cubic MnTa (space group Pm-3m) by vdW-DF (remark: without LO-TO splitting) → highest optical phonon frequency at Γ 211 cm^-1
tetragonal CuZn<sub>2</sub>Zr<sub>3</sub> (space group P4mm) by DFT-PBEsol (remark: without LO-TO splitting) → highest optical phonon frequency at Γ 192 cm^-1
orthorhombic Au<sub>2</sub>Pd<sub>3</sub>Zr (space group Cmmm) by hybrid DFT (HSE06) (remark: without LO-TO splitting) → highest optical phonon frequency at Γ 194 cm^-1
rhombohedral Mg<sub>2</sub>SeTe<sub>3</sub>Zn<sub>2</sub> (space group R3m), +2% uniaxial strain along [11-20], other dimensions held by DFT-PBEsol (remark: without LO-TO splitting) → highest optical phonon frequency at Γ 281 cm^-1
Ca2Zn3CdSe4Te2 (space group P1) by MACE-MPA-0+D3(BJ) (machine-learned potential) (remark: without LO-TO splitting) → highest optical phonon frequency at Γ 238 cm^-1
pyrochlore Lu2Ti2O7 (space group Fd-3m), +1% uniaxial strain along [001], other dimensions held by DFT (r2SCAN) (remark: without LO-TO splitting) → highest optical phonon frequency at Γ 794 cm^-1
monoclinic Au<sub>2</sub>Cs<sub>3</sub>KP<sub>2</sub> (space group Pm), on the lattice of Cs3KAg2P2 by DFT-PBEsol (remark: without LO-TO splitting) → highest optical phonon frequency at Γ 309 cm^-1
cubic Ne (space group Pm-3n) by r2SCAN+D3(BJ) (remark: doubtful: two programs disagree under rVV10; without LO-TO splitting) → highest optical phonon frequency at Γ 148 cm^-1
rhombohedral Au<sub>3</sub>Cd<sub>2</sub>Si (space group R-3m), on the lattice of Cd2Ni3Si by DFT-PBEsol (remark: without LO-TO splitting) → highest optical phonon frequency at Γ 602 cm^-1
tetragonal AuNi<sub>5</sub> (space group P4/mmm) by MACE-MPA-0 (machine-learned potential) (remark: without LO-TO splitting) → highest optical phonon frequency at Γ 248 cm^-1
CaTiF6 (space group C2/m) by DFT (r2SCAN) (remark: without LO-TO splitting) → highest optical phonon frequency at Γ 654 cm^-1
trigonal Se<sub>3</sub>TaTeW (space group P3m1), +3% shear strain between [0001] and [1-100] by r2SCAN+D3(BJ) (remark: without LO-TO splitting) → highest optical phonon frequency at Γ 294 cm^-1